Computed values

| Formula | Symmetry | Case | experimental value | Theory | Remark | Result |
|---|---|---|---|---|---|---|
| (001) monoclinic ZnWO4 surface | - | 7.5 Å thick | - | DFT (PBE) | - | EA 4.7 eV |
| Sc2GaAlO6 | R3 | Pb substituting for Al, 1 in 4 | - | DFT (PBEsol) | - | ΔE_sub 7.2 eV |
| tetragonal C | I41/amd | B_C, doped at 1 in 32, biaxially strained by -1% in the (001) plane | - | MACE-MPA-0 (machine-learned potential) | - | ΔE_sub 1.0 eV |
| (10-10) hexagonal Ga3PAs2 surface | P63mc | 6.8 Å thick | - | RPBE | doubtful: it includes the strain energy of another functional's geometry | surface energy σ 0.4 J/m2 |
| WMoS3Te | P3m1 | neutral S vacancy (site 6 of 6), 48-atom cell, from the pure elements | - | DFT (PBE) | doubtful: it includes the strain energy of another functional's geometry | defect formation enthalpy ΔH_f 2.9 eV |
| (11-20) rhombohedral Li3InGa surface | R3m | 6.8 Å thick | - | DFT (PBEsol) | - | mean distance to the closest neighbouring atom 2.726 angstrom; slab thickness d between the centres of the outermost atoms 5.117 angstrom; shortest nearest-neighbor distance 2.633 angstrom |
| MnFe3 | Pm-3m | - | - | DFT (PBEsol) | doubtful | a-axis lattice constant 3.416 angstrom |
| PtSe2 | - | V_Pt (q = 0) in a sheet, 36-atom host supercell | - | DFT (PBE) | - | thickness between the outermost atoms 3.673 angstrom; average displacement of first-nearest-neighbor atoms away from the defect site -0.093 angstrom; largest displacement magnitude among host-lattice atoms 0.653 angstrom |
| cubic TaOs2Al | Fm-3m | - | - | DFT (PBE) | - | density of states within about 0.2 eV of the Fermi energy 0.050 states/eV per atom |
| (001) orthorhombic FeSb2 surface | Pnnm | 7.8 Å thick | - | DFT (PBEsol) | doubtful | work function φ 4.4 eV |
| (001) orthorhombic Ta2NbGe6 surface | C222 | 6.8 Å thick | - | DFT (r2SCAN) | - | work function φ 4.4 eV |
| AlSb | - | thin (100)-oriented layer, roughly 14 angstroms thick | - | DFT (PBE) | - | calculated electronic band gap 0.0 eV |
| B2 ScAl | - | Au_Al, 1 of 16 replaced | - | DFT (PBE) | - | ΔE_sub -0.5 eV |
| ZrNbC2 | R-3m | - | - | DFT (r2SCAN) | - | a-axis lattice constant 3.239 angstrom; c lattice constant 15.95 angstrom |
| monoclinic Co2Ni3Si10 | C2/m | Pt_Ni (site 2 of 2), 1 of 6 replaced | - | DFT (LDA) | doubtful: it includes the strain energy of another functional's geometry | ΔE_sub 0.2 eV |
| cubic GeC7 | P-43m | B_Ge, 1 of 8 replaced | - | DFT (PBE) | - | ΔE_sub -4.4 eV |
| Ni2MnGa | - | thin (100)-oriented layer, film thickness ca. 8 Å, Miller indices {110} referred to the underlying tetragonal lattice | - | DFT (PBE) | - | density of states within about 0.2 eV of the Fermi energy 0.740 states/eV per atom; spin polarisation near the Fermi level -8.70 %; maximum atom-resolved spin moment 3.825 μ_B |
| (11-20) rhombohedral In3GaP4 surface | R3m | 4.1 Å thick | - | DFT (PBEsol) | - | surface energy σ 0.6 J/m2 |
| (10-10) hexagonal NbSiC2 surface | P63mc | 11.0 Å thick | - | DFT (LDA) | - | mean distance to the closest neighbouring atom 1.904 angstrom; slab thickness d between the centres of the outermost atoms 10.55 angstrom; shortest nearest-neighbor distance 1.793 angstrom |
| cubic perovskite KMnF3 | Pm-3m | Al substituting for Mn, 1 in 8 | - | DFT (PBEsol) | - | a-axis lattice constant 4.171 angstrom; mean distance between the dopant and its 6 nearest neighbours 1.845 angstrom; volume change per atom -0.820 % |
| (001) orthorhombic RuPt4 surface | Immm | 13.8 Å thick | - | DFT (PBEsol) | - | density of states within about 0.2 eV of the Fermi energy 1.126 states/eV per atom |
| monoclinic Mg2SiGeO6 | Cm | - | - | AM05 | doubtful: it includes the strain energy of another functional's geometry | heat of formation -2.4 eV/atom |
| beta-InSe | P63/mmc | - | InSe (phase not stated): formation enthalpy -28 kcal/mol (298 K) | PBE+D4+SOC | doubtful: it includes the strain energy of another functional's geometry | heat of formation -0.5 eV/atom |
| (10-10) V2AlC MAX phase surface | P63/mmc | 5.0 Å thick | - | DFT (PBE) | - | mean distance to the closest neighbouring atom 2.165 angstrom; slab thickness d between the centres of the outermost atoms 6.288 angstrom; shortest nearest-neighbor distance 1.999 angstrom |
| PdAs2 | Pa-3 | S substituting for As, 12.5% S | - | DFT (PBE) | - | a-axis lattice constant 6.064 angstrom; mean distance between the dopant and its 4 nearest neighbours 2.499 angstrom; volume change per atom -0.559 % |
| trigonal Ga8Te4Se3S | P3m1 | - | - | PBEsol+D3(BJ) | doubtful: it includes the strain energy of another functional's geometry | heat of formation -0.4 eV/atom |
| RuIr3O8 | Cmmm | - | - | DFT (PBE) | - | density of states within about 0.4 eV of the Fermi energy 0.495 states/eV per atom |
| tetragonal SnCuO2 | P4mm | freestanding sheet, 4-layer slab | - | rev-vdW-DF2+U | doubtful | work function φ 5.6 eV |
| rhombohedral CuAl3 | R-3m | - | - | DFT (PBE) | doubtful | ⟨v_F⟩ 10.17 10⁵ m/s |
| (100) orthorhombic TiMoSi2 surface | Pmn21 | 5.9 Å thick | - | DFT (r2SCAN) | - | density of states within about 0.2 eV of the Fermi energy 0.713 states/eV per atom |
| monoclinic Zr3MoC4 | C2/m | - | - | PET-OMAD-S (machine-learned potential) | without LO-TO splitting | highest-frequency Γ mode without LO–TO splitting 677 cm^-1 |
| AlB2-type NbB2 | P6/mmm | under +1.2% of biaxial strain in the (0001) plane | - | DFT (PBEsol) | - | density of states within about 0.4 eV of the Fermi energy 0.330 states/eV per atom |